Computed values

At the G0W0@r2SCAN level, Al2TeO6 (P42/mnm) shows a theoretical Eg (G0W0) of 5.35 eV.